DFT-LDA run on MgZnO2 (space group P4/mmm), +1% uniaxial strain along [110] finished: atomic volume = 9 Å³/atom
rev-vdW-DF2 run on Mg₃ZrTi₂Pd₆ (space group #71) finished: DOS within ~0.4 eV of EF = 0.801 states/eV per atom
r²SCAN run on CdNiSnSe₄ (space group #82) (remark: not the ground state) finished: atomic volume = 27 Å³/atom
r²SCAN run on K₂SrTa₂O₇ (space group #139), P = 12 GPa finished: ΔV/V0 = -8.286 %
HSEsol run on InPd2Ga (space group Cmcm) finished: calculated electronic band gap = 0.0 eV
HSE run on NiSi2 (space group Fm-3m), -1% biaxial strain in the (001) plane finished: DOS within ~0.2 eV of EF = 0.236 states/eV per atom, mean carrier speed at the Fermi energy = 7.533 10⁵ m/s, strain energy Es = 1.179 meV/atom, average in-plane normal stress (+ tensile, − compressive) = -1.476 GPa
HSEsol run on VC (space group Cmcm), on the lattice of VB finished: calculated electronic band gap = 0.0 eV [measured: unstrained VC (NaCl type, Fm-3m): band gap 0 eV (a metal, no gap)]
TASK run on Ag₄Au₂TaNbS₈ (space group #115), ε_biax = -3% in the (001) plane, all other strains zero finished: calculated smallest valence-to-conduction band gap at the same k-point = 2.120 eV
PET-OMAD-S (machine-learned potential) run on Mg₅S₃Se₂ (space group #8), ε_biax = +2.4% in the (001) plane, all other strains zero finished: strain energy Es = 9.268 meV/atom, average in-plane normal stress (+ tensile, − compressive) = 2.485 GPa
vdW-DF-cx run on SrMgTi2SnO8 (space group Cm) finished: calculated smallest valence-to-conduction band gap at the same k-point = 3.080 eV
SevenNet-l3i5 (machine-learned potential) run on CaMnSi₂O₆ (space group #148), -3% [112̄0] uniaxial strain, lateral dimensions fixed (remark: without LO-TO splitting) finished: highest-frequency Γ mode without LO–TO splitting = 1073 1/cm
rVV10 run on Zr₄Te₄SSe₃ (space group #8) (remark: doubtful) finished: conventional-cell β = 91.66 degrees
HSE run on IrCuAl₂ (space group #225) finished: heat of formation = -0.7 eV atom⁻¹
HISS run on Ta2PtGa3 (space group R-3m) finished: lowest zone-center optical phonon frequency (negative if imaginary) = 40.34 1/cm
GGA-PBEsol run on SrRhGa (space group #129), biaxially strained by -0.75% in the (001) plane finished: lowest zone-center optical phonon frequency (negative if imaginary) = 93.04 1/cm
r²SCAN run on YInSe2 (space group R3m) finished: heat of formation = -1.5 eV atom⁻¹
OFR2 run on AgAuIn4 (space group P4/mmm) finished: DOS within ~0.2 eV of EF = 0.379 states/eV per atom
vdW-DF3-opt1 run on CaSn₂Pb₂S₅ (space group #44) (remark: doubtful: it includes the strain energy of another functional's geometry) finished: heat of formation = -1.0 eV atom⁻¹
r²SCAN run on MgZn₄O₅ (space group #139) finished: atomic volume = 10 Å³/atom
DFT-LDA run on WCrN (space group #129) finished: atomic volume = 10 Å³/atom
LDA (VWN) run on LaAuSe₂ (space group #12) finished: calculated smallest valence-to-conduction band gap at the same k-point = 1.018 eV
GGA-PBEsol run on Cu₃TaS₃Se (space group #160) finished: heat of formation = -0.6 eV atom⁻¹
r²SCAN run on Gd2S3-type Sc2O3 (space group Pnma) finished: unit-cell edge length a = 5.614 Å, lattice parameter b = 3.049 Å, c-axis lattice parameter = 12.06 Å, density = 4.437 g/cm3, mean distance to the closest neighbouring atom = 2.092 Å [measured: Sc2O3 (Ia-3): density 3.864 g/cm³ (powder, given as specific gravity)]
PET-OMat-S (machine-learned potential) run on Zr₃MoRu₂ (space group #123) (remark: without LO-TO splitting) finished: highest-frequency Γ mode without LO–TO splitting = 246 1/cm